Simulation summary

Task: estimate the PET-OMat-S (machine-learned potential) result for ordered Ta₀.₅Nb₀.₅Se₄ (P422, no. 89).
Answer: elastic stiffness c44 28.94 GPa, Voigt-Reuss-Hill Poisson ratio ν_VRH 0.230, speed of sound (longitudinal, polycrystalline) 3.805 km s⁻¹, speed of sound (shear waves, polycrystal) 2.254 km s⁻¹ and Debye temperature ΘD from the average sound velocity 261.9 K

Task: estimate the MACE-MPA-0 (machine-learned potential) result for D019 Mn3Ga (P63/mmc).
Answer: elastic stiffness c44 49.61 GPa, Voigt-Reuss-Hill Poisson ratio ν_VRH 0.209, speed of sound (longitudinal, polycrystalline) 4.575 km s⁻¹, speed of sound (shear waves, polycrystal) 2.774 km s⁻¹ and Debye temperature ΘD from the average sound velocity 393.6 K